Simulation summary

When Ga2Sr3P4 in C2/c is calculated with ensemble Monte Carlo (on r2SCAN's valleys corrected by HSE06) (remark: with couplings borrowed from higher states), the electron peak velocity v_peak at 600 K is 0.237 10⁷ cm/s, the E-field to attain 90% of max. electron velocity (600 K) is 190 kV/cm, the MC-simulated electron mobility μ_n along the applied field at T = 600 K is 21 cm2/V·s, the average electron energy at 100 kV/cm and 600 K is 0.144 eV, the transient electron drift velocity averaged over the initial 50 nm at 100 kV/cm and 600 K is 0.16 10⁷ cm/s and the electron v_d at 100 kV/cm, 600 K is 0.16 10⁷ cm/s.

When Sr5P8 in C2/m is calculated with ensemble Monte Carlo (on r2SCAN's valleys corrected by HSE06) (remark: still rising where the simulation ends), the electron peak velocity v_peak at 600 K is 0.395 10⁷ cm/s.